Mn₂IrO₆ [No. 58] was studied in r2SCAN+U, where its total magnetic moment per atom equals 0.6 μ_B/atom.
Within r2SCAN meta-GGA, AuAl [No. 62] is found to have a crystal density of 10.77 g/cc, a decomposition energy ΔEd (compound minus competing phases) of 5 meV atom⁻¹, a cohesion energy of 3.91 eV/atom and a DOS at EF of 0.23 per eV per atom. As measured, AuAl (monoclinic B31, P21/m) has a density of 10.7 g/cm³.